formula  space group  system  method  remark  result
hexagonal Ru  P6₃/mmc  random substitution of ruthenium by bromine, 6.2 per 100 lattice sites  DFT (PBEsol)  -  g(EF), electronic density of states per atom at the Fermi level 0.86 states/(eV atom)
indium gallium oxide (amorphous, 3 In per 1 Ga)  -  O atom (bonded to 3 In and 1 Ga; 3.09 Å from the defect) at an O vacancy holding one H (charge +1; as H on metal; the missing O was bonded to 3 In and 1 Ga; nearest metals In at 2.1 Å, In at 2.1 Å, Ga at 2.4 Å, In at 2.6 Å and In at 3.6 Å)  r2SCAN meta-GGA  not checked against measurements; a learned potential made the glass; without the cell's charged background, about 0.2 eV higher per unit of positive charge; with the core hole its sign may differ  O 1s XPS binding energy shift (initial-state approximation) referenced to the mean of all O sites in the defect-free film 0.53 eV; initial-state O 1s core-level binding energy shift relative to the same atom in the defect-free structure -0.03 eV
monoclinic InGaZnO₄  P2/m  defect pair of a substitutional N impurity at the O site and a substitutional Sn impurity at the Ga site, with its cations ordered, on the O site with 2 Ga + 2 Zn neighbours at a mean 2.03 Å, net spin 1 μB at charge +3 and 0 μB at charge +2  HISS  one charge is never the lowest (negative U); the pair isn't bound at some charges; such values missed their lab check  E(q = +3, Req of q = +2) − E(q = +3, Req of q = +3) 1.41 eV; Huang–Rhys factor S for relaxation in charge state +3 from the geometry of charge state +2 46; energy of the effective phonon mode at charge +3, 1D configuration coordinate for the +3/+2 transition 27 meV; E(q = +2, Req of q = +3) − E(q = +2, Req of q = +2) 1.58 eV; Huang–Rhys factor S for relaxation in charge state +2 from the geometry of charge state +3 43; energy of the effective phonon mode at charge +2, 1D configuration coordinate for the +3/+2 transition 33 meV
a-Ta₂O₅ with OH coverage of 4.7 nm⁻²  -  C atom (in C8H20N2OTa; bonded to 3 H and C; C-C 1.53 Å; one of 4 alike) of the adsorbed product of the step O-Ta(NtBu)(NEt2)2* + H2O → O-Ta(NtBu)(NEt2)(OH)* + HNEt2 (earlier: Ta(NtBu)(NEt2)3 binds at O-H and loses NEt2 as HNEt2), coverage 0.79 per nm²  r2SCAN on r2SCAN+rVV10 geometries  one small patch, and a learned potential made the glass; the surface is metastable, as it has a lower form; the product may have lower forms  Q_Bader of C (ground state) -0.03 e; q_Bader(C) with the core hole (hole charge included) -1.09 e; adsorbate's uptake of Bader electrons in response to core ionisation (overstates the charge transfer) 0.07; difference between the highest and lowest initial-state C 1s shifts of like atoms 0.12 eV
alpha-quartz SiO₂  P3₂21  defect pair of a substitutional S impurity at the O site and a H interstitial, net spin 0 μB at charge +1 and 1 μB at charge 0, in a metastable form at charge 0  DD-r2SCAN  a lower electronic state was found; one charge is never the lowest (negative U); such values missed their lab check  Eem for electron capture at q = +1 (vertical, if radiative) 0.80 eV; vertical optical transition energy for electron ionization at q = 0 7.86 eV; photon energy of vertical emission on hole capture at charge 0, if radiative 2.72 eV; vertical photoionization energy for hole emission from charge state +1 9.78 eV
loss of one H atom from adsorbed SiH₂I₂ to the surface, forming SiHI₂* and H*, on Si-terminated NbSi₂(101̄2)  -  -  harmonic transition-state theory on optB88-vdW//rev-vdW-DF2  the same calculation in rev-vdW-DF2 missed its lab check on barriers; an adsorbate has partly split; the barrier may be far too high, as the top wasn't joined to the reactant; it probably has a faster way to split; no saddle, as the path falls straight to the products; further bonds break past the saddle  decadic logarithm of the forward rate coefficient in s⁻¹ at 200 °C 7.9; decadic logarithm of the forward rate coefficient in s⁻¹ at 300 °C 8.7; decadic logarithm of the forward rate coefficient in s⁻¹ at 400 °C 9.3
wurtzite GaN  P63mc  interstitial Pt, charge +3, spin 1/2, about C1 symmetry  DD-PBE0 on HSE06 geometries  this charge is never the stable one  spin population summed over all Ga atoms 0.04 electrons; spin population summed over all N atoms 0.50 electrons; spin population summed over all Pt atoms 0.46 electrons
amorphous In-Ga-Zn oxide (In:Ga:Zn = 1:1:2)  -  O atom (bonded to 2 In, 1 Ga and 1 Zn; 2.97 Å from the defect) at an O vacancy (charge 0; the missing O was bonded to 1 In, 1 Ga and 2 Zn; nearest metals Zn at 1.8 Å, In at 1.9 Å, Zn at 1.9 Å, Ga at 2.5 Å and Zn at 3.4 Å)  HSE06 on r2SCAN geometries  such values missed their lab check; a learned potential made the glass  C_Q(¹⁷O) 3.64 MHz
rhombohedral LaAlO3  R-3c  Zr on La's site  r2SCAN with HSE06 band edges  a charge may not be stable; this method missed its lab check  lowest stable defect charge state -1 e
the reaction Al(acac)I* → Al(acac)* + I* on Al-terminated NiAl(100)  -  acac: acetylacetonate  harmonic transition-state theory on rev-vdW-DF2  this method missed its lab check on barriers; close to its periodic image, so may depend on the cell's size  decadic logarithm of the forward rate coefficient in s⁻¹ at 200 °C 8.5; decadic logarithm of the forward rate coefficient in s⁻¹ at 300 °C 9.3; decadic logarithm of the forward rate coefficient in s⁻¹ at 400 °C 9.9; common logarithm of the rate constant of the back reaction in s⁻¹ per site, at 300 °C and unit coverages 10.3
product complex of the gas-phase abstraction Ru(C2H5)Cp(CO)2 + O → Ru(C2H4)Cp(CO)2 + OH  -  triplet  r2SCAN-D4//ωB97X-D3(BJ)  not checked against measurements  enthalpy relative to the separated reactants at 298 K -189.0 kJ mol⁻¹
volume diffusion of Re in fcc Rh  -  -  RPBE  the same calculation in r2SCAN missed its lab check; not relaxed in its magnetic state  Em(Re_Rh–V_Rh) 2.55 eV
clean rutile SnO₂(110) surface  -  ligand transfer O* + Htfac → O-H* + tfac* (tfac = trifluoroacetylacetonate), which hands tfac to a top Sn atom (originally bonded to 5 O), 1.29 nm² cell  ωB97M-V//r2SCAN+rVV10  not checked against measurements; sensitive to the slab's thickness  reactant adsorption energy before reaction (negative means binding) -2.07 eV; E(product) − E(separated reactants) -3.41 eV
gas-phase proton-transfer reaction SiCl(CH₃)₂(OCH₃) + CH₃OH → SiCl(CH₃)(OCH₃)₂ + CH₄  -  -  transition-state theory with Eckart tunneling on PBE0-D3(BJ)//ωB97X-D3(BJ)  the same calculation in ωB97M-V missed its lab check on rates  log₁₀[k∞(100 °C)/(cm³ molec⁻¹ s⁻¹)] -36.3; log₁₀[k∞(200 °C)/(cm³ molec⁻¹ s⁻¹)] -31.9; log₁₀[k∞(300 °C)/(cm³ molec⁻¹ s⁻¹)] -29.0; log₁₀[k∞(400 °C)/(cm³ molec⁻¹ s⁻¹)] -27.0
TaBr₅(ads) on Al₃Ta(110) (Al-term., 7.2 CH₃/nm² preadsorbed)  -  1.4 nm² cell  rev-vdW-DF2  an adsorbed state may be short-lived; the layer has a lower arrangement that the search missed  maximum Ta-Br bond length within the adsorbate 2.49 Å
rearranged form of bare C54-TiSi2(001), after adsorbing 15.3 Br per nm²  -  removal of one surface atom as SiBr4(g), 1.57 nm² cell  r2SCAN+rVV10  not checked against measurements; a lower structure may exist; a rebuilt layer, which a real surface needn't reach; an upper bound; r2SCAN+rVV10's magnetism here may be an artefact  E_rem, lowest value among the sites found, any ligands sourced from the surface 0.45 eV
indium zinc oxide (amorphous, 1 In per 3 Zn)  -  O atom (bonded to 2 In and 2 Zn; 2.74 Å from the defect) at an O vacancy with one H 4.1 Å away (charge -1; as H on metal; the missing O was bonded to 1 In and 3 Zn; the metals nearest to the vacant site are In at 1.4 Å, Zn at 1.8 Å, Zn at 2.1 Å, Zn at 2.7 Å and Zn at 3.3 Å)  r2SCAN meta-GGA  such values missed their lab check; a learned potential made the glass; it may ionize in a larger cell; metals trap two of the electrons, and in HSE06 such forms are almost never as stable as charge +1; the sign means little, as η is near 1  C_Q(¹⁷O) 1.98 MHz; EFG asymmetry parameter η 0.99
V on Si's site with added H near the interface of nitrided SiO2 on the polar faces of 4H-SiC  -  3.1 Å into the 4H-SiC from interface 1, the Si face, (0001), of 4H-SiC against nitrided SiO2  HSE06 hybrid DFT  one site in one model; not checked against measurements  energy of the passivation reaction with atoms taken from or returned to H₂ molecules, for a Fermi level in the middle of the 4H-SiC band gap (negative when exothermic) 0.75 eV
4H-SiC  P6₃mc  defect pair of a substitutional Mg impurity at the Si site and a substitutional N impurity at the C site, 4H polytype, charge +1, spin 1, on the hexagonal site of C and the quasi-cubic site of Si, about Cs symmetry, nucleus: C with 3 Si at 1.85 to 1.86 Å and 1 Mg at 2.14 Å, 3.4 Å from the atom with the most spin  r2SCAN on HSE06 geometries  in a test radical the isotropic part was over 25% off the all-electron value  ¹³C isotropic hyperfine parameter a_iso 24.2 MHz; dipolar part of the ¹³C hyperfine interaction, (A∥ − A_iso)/2 14.6 MHz
cubic Mg₃CdTe₄  P4̄3m  substitutional Au impurity at the Mg site, an ordered alloy, with chemical potentials relative to the elements of 0 eV for Au and 0 eV for Mg  r2SCAN+rVV10 with HSE06 band edges  an unsure finite-size correction; not checked against measurements  formation energy E_f of the defect with charge +3 for a Fermi level at the top of the valence band 3.22 eV
(001) face of monoclinic HfO₂, reconstructed while bare and then modified by replacing O with 2 F at 5.7 per nm²  -  recoil ejection of HfF4 from the surface, kick along the outward normal to the group HfF4 as a whole with ligands that it shared with its neighbours, which has 3 Hf-O and 3 F-Hf bonds to the surface and whose Hf lies 1.69 Å below the highest atom, 1.06 nm² cell at 0 K  r2SCAN molecular dynamics  not checked against measurements; may be off, as the trajectory didn't conserve energy well; the threshold for a recoil of one of its atoms alone could be quite different  minimum recoil kinetic energy needed to escape the surface 11.4 eV; recoil threshold in units of the frozen-atom removal energy 1.07
interstitial H near the interface of SiO2 on relaxed Si0.5Ge0.5(001)  -  1.0 Å into the amorphous SiO2 from interface 2, bonded to 1 Ge + 1 Si at charge +1, bonded to 1 Si at charge -1  HSE06 hybrid DFT  one site in one model; a metastable level; this method missed its lab check  thermodynamic transition level ε(0/-1) relative to the valence band maximum of amorphous SiO₂ 4.83 eV; E_CBM(a-SiO₂) − ε(0/-1) 2.64 eV
a-Al₂O₃ with OH coverage of 7.2 nm⁻²  -  C atom (bonded to 3 H and C; one of 3 alike) of intact adsorbed tBuOH, coverage 0.90 per nm²  PBEsol ΔSCF on r2SCAN+rVV10 geometries  not checked against measurements; one small patch, and a learned potential made the glass; the surface is metastable, as it has a lower form  core-level C 1s binding-energy shift (relative to C bonded to 3 H and C in gaseous tBuOH) 0.17 eV
reaction 1/4 [CuCl]4(g) + SiH(CH3)3(g) → Cu(s) + SiCl(CH3)3(g) + 1/2 H2(g)  -  -  ωB97M(2) with measured sublimation enthalpies  the same calculation in ωB97M-V missed its lab check  enthalpy of reaction at 298 K -0.82 eV
reaction acac* → CH3C(CH)O* + CH3CO* on Al/Ru-terminated RuAl(110)  -  acac: acetylacetonate  harmonic transition-state theory on r2SCAN+rVV10//rev-vdW-DF2  the same calculation in rev-vdW-DF2 missed its lab check on barriers; the slab's lower magnetic state isn't used  decadic logarithm of the forward rate coefficient in s⁻¹ at 200 °C 5.7; decadic logarithm of the forward rate coefficient in s⁻¹ at 300 °C 7.1; decadic logarithm of the forward rate coefficient in s⁻¹ at 400 °C 8.1; common logarithm of the rate constant of the back reaction in s⁻¹ per site, at 300 °C and unit coverages 1.2
diamond(100)-(2×1), with one H on each dimer atom, after replacing 4.0 H per nm² by Cl  -  1.01 nm² cell  r2SCAN+rVV10  -  number of broken back bonds per cell 0
4-layer GaS with AbbA BccB CaaC BccB stacking  -  sites lettered from the bottom, anions in capitals  optB86b-vdW  not checked against measurements  fixed lattice constant (a = a_monolayer) 3.592 Å; ΔV (top vacuum − bottom vacuum) -16.0 mV; out-of-plane polarization P_2D (positive upward) -0.142 pC/m
zinc blende GeSi  F4̄3m  substitutional Sr impurity at the Si site, ordered model, neutral, Sr relaxed off the site, like an interstitial beside a vacancy, 1e20 defects/cm³  HSE06 (partly with r2SCAN force constants) + T-matrix and Boltzmann transport  the same calculation in r2SCAN missed its lab check; rough, as its electronic state depends on the k-points; the real, disordered material conducts heat much less well; rough, as an atom is too loosely held to be harmonic  mode-averaged phonon-defect scattering rate at ν = 0.5 THz 0.16 ns⁻¹; mode-averaged phonon-defect scattering rate at ν = 1 THz 72 ns⁻¹; mode-averaged phonon-defect scattering rate at ν = 1.5 THz 34 ns⁻¹; mode-averaged phonon-defect scattering rate at ν = 2 THz 88 ns⁻¹; mode-averaged phonon-defect scattering rate at ν = 3 THz 150 ns⁻¹; mode-averaged phonon-defect scattering rate at ν = 4 THz 120 ns⁻¹
orthorhombic Pca2_1 Hf₀.₅Zr₀.₅O₂ with La and Gd on 3.12% and 3.12% of the cation sites and compensating V_O on 1.56% of the O sites  -  stress-free, one quasi-random Hf15Zr15LaGdO63 cell, lowest unconstrained path found for polarization reversal in 32 formula units  r2SCAN+rVV10  4f levels left out  V/N_cation at the transition state 34.01 Å^3; calculated E_gap (at the transition state) 4.37 eV
monoclinic ZrO₂  -  Ge diffusing interstitially, path: the lowest for long-range travel within one plane, charge 0  HSE06 hybrid DFT  a rival form or path lies close; not checked against measurements  lowest principal component of the activation elastic dipole tensor, transition state minus the orientation average of the ground state (positive if the crystal expands) -3.2 eV; middle principal value of the elastic dipole difference between the transition state and the orientational average of the ground state, positive for expansion 4.9 eV; highest principal value of the activation elastic dipole tensor (saddle point minus orientation-averaged ground state, positive for expansion) 27.3 eV
amorphous InGaZnO_x (In/Ga/Zn molar ratio 1/2/1)  -  O atom (bonded to 2 In and 1 Ga; 3.02 Å from the defect) at an O vacancy holding one H (charge -1; as H on metal; the missing O was bonded to 2 In, 1 Ga and 1 Zn; nearest metals Zn at 1.9 Å, In at 2.3 Å, In at 2.3 Å, Ga at 2.5 Å and In at 3.4 Å)  r2SCAN meta-GGA  such values missed their lab check; a learned potential made the glass; it may ionize in a larger cell; metals trap two of the electrons, and in HSE06 such forms are almost never as stable as charge +1  C_Q(¹⁷O) 3.32 MHz; EFG asymmetry parameter η 0.62
anatase TiO₂ (I41/amd) with W at 3.12% of the Ti positions and a dopant density of 9.1 × 10²⁰ /cm³  -  periodic array of neutral dopants, at the undoped r2SCAN lattice, no spin-orbit coupling  LAK on r2SCAN geometries  the same calculation in HSE06 missed its lab check  electron optical mass parallel to c for the rigid-band host at equal carrier concentration 13.5 m0; optical effective mass perpendicular to the c axis (undoped host, rigid bands, same electron concentration) 0.782 m0